First-principles data

With HSEsol, we obtain for AlBN2 [P3m1] a calculated smallest direct gap of 2.852 eV.
Calculations on Hg3Zn3SeTe5 [P3m1] with WC (remark: doubtful: the gap is so narrow that the bands may be crossed or inverted) yield a calculated smallest direct gap of 0.129 eV.
With DFT-HSE06, we obtain for ordered In0.25Ga0.25Al0.5As0.75Sb0.25 [P21, #4] a calculated smallest direct gap of 1.421 eV.
Calculations on Ge3HfSi2 [P3m1, #156] with DFT-HSE06 yield a calculated smallest direct gap of 0.915 eV.